{"formula": "clean wurtzite ZnO(10-10) surface", "case": "ligand transfer O* + WOF4 → O-WOF3* + F*, which hands F to a top Zn atom (originally bonded to 3 O), periodic surface cell, 1.34 nm² in area", "xc": "rev-vdW-DF2//r²SCAN+rVV10", "remark": "not checked against measurements; a higher saddle may lie on the way", "barrier height measured from the adsorbed state [eV]": 0.63, "relative energy of the transition state, with the separated reactants as zero [eV]": -1.47, "E_b,rev [eV]": 0.20}
{"formula": "Mo3Al", "sg": "Pm-3n", "case": "He bound to the Al vacancy", "xc": "r²SCAN+rVV10 on rescaled r²SCAN geometries", "remark": "not checked against measurements", "log₁₀(N_vac/N_host) for a trapped He fraction of 0.5 at T = 100 °C": -37.3, "log₁₀(N_vac/N_host) for a trapped He fraction of 0.5 at T = 400 °C": -20.8, "log₁₀(N_vac/N_host) for a trapped He fraction of 0.5 at T = 800 °C": -13.1}
{"formula": "β-Si3N4(0001) surface terminated with 6.0 NH2 and 6.0 NH per nm²", "case": "band of the Si-N stretch of NH2 bonded to Hf and Si (the lower in wavenumber of 2 such; one mode per cell) at the reacting site after the step N-H* + HfBr4 → N-HfBr3* + HBr, computational cell 1.5 nm² in area", "xc": "rev-vdW-DF2", "remark": "not checked against measurements; the product may have lower forms; less sure, as it couples to atoms that were held", "surface-normal component of the infrared intensity per cell [km/mol]": 4.7}
{"formula": "short-circuited MoN(0001)/ZnO(0001)/MoN(0001) capacitor with a wurtzite film and Mo-terminated electrodes", "case": "8 cation planes thick, NiAs-type MoN strained to fit the film, single domain", "xc": "PBEsol with a finer k-mesh on r²SCAN+rVV10 geometries", "remark": "the same calculation in HSE06 missed its lab check; an interface reacted; a band edge is near the Fermi level in r2SCAN+rVV10, so carriers may spill into the film", "Φ_n (P pointing away from the interface) [eV]": -0.92, "E_C − E_F at the interface that the polarisation points towards [eV]": -1.20, "depth of the valence-band maximum below the electrode Fermi level (P away from the interface) [eV]": 1.62, "p-type SBH (polarization into the interface) [eV]": 1.90}
{"formula": "gas-phase reaction Nb(OH)3F2 + H2O → Nb(OH)4F + HF", "xc": "r²SCAN-D4//ωB97X-D3(BJ)", "remark": "the same calculation in ωB97M-V missed its lab check on transition metals' reaction enthalpies", "H(products) − H(reactants) at 298 K [kJ mol⁻¹]": 40.5}
{"formula": "amorphous indium gallium oxide with an atomic In:Ga ratio of 1:1", "case": "O atom (neighbours Ga at 1.84 Å (which has 3 O), Ga at 1.87 Å (5 O), In at 2.18 Å (5 O); 3.15 Å from the defect) at an O vacancy holding one H (charge 0; as H on metal; the missing O was bonded to 1 In and 2 Ga; nearest metals Ga at 1.8 Å, In at 2.1 Å, Ga at 2.8 Å, In at 3.5 Å and Ga at 3.7 Å)", "xc": "LAK on r²SCAN geometries", "remark": "not checked against measurements; a learned potential made the glass; it may ionize in a larger cell; this form is never the stable one in HSE06", "¹⁷O a_iso [MHz]": -59.6, "¹⁷O HFC tensor principal value of least magnitude [MHz]": -48.3, "principal ¹⁷O hyperfine coupling constant of intermediate magnitude [MHz]": -49.1, "¹⁷O hyperfine coupling A_zz (largest-magnitude principal value) [MHz]": -81.5}
{"formula": "a Si dangling bond (backed by three Si) near the interface of Al2O3 on Si(001)", "case": "0.5 Å into the Si from interface 2, the lower (001) face of Si against Al2O3, total charge -1, reaction: Si-H + H in a bond of the channel → bare Si + H2", "xc": "HSE06", "remark": "one path at one site in one model; the bonds that change differ from those named; this method missed its lab check", "energy of the initial state relative to the neutral dangling bond alone, H2 in the gas and an electron at the conduction edge of Si [eV]": -0.29, "energy of the transition state relative to the neutral dangling bond alone, H2 in the gas and an electron at the conduction edge of Si [eV]": 0.83, "energy of the final state relative to the neutral dangling bond alone, H2 in the gas and an electron at the conduction edge of Si [eV]": -0.19}
{"formula": "amorphous Zr2Al2O7", "case": "reaction Zr-O + H2 → Zr-H + H-O of one molecule with one Zr-O bond, lowest found in a search over such bonds", "xc": "r²SCAN on r²SCAN+rVV10 geometries", "remark": "barely checked against measurements; a learned potential made the glass; probably about 0.2 eV too low, to judge by coupled cluster on molecules; the search is unsure in glasses with a metal", "energy of the transition state with respect to the separated reactants (free molecule and glass) [eV]": 1.15}